DFT results

- wurtzite GaN (P63mc), neutral Ga vacancy, 36-atom cell: DFT-PBE (remark: doubtful) net μ_spin per cell 3 Bohr magnetons
- Mo4S3Te5 (Cm), Cl substituting for S (site 3 of 3), 1 in 6: r2SCAN+rVV10 (remark: doubtful) net μ_spin per cell 0.249 Bohr magnetons, largest on-site spin moment 0.220 Bohr magnetons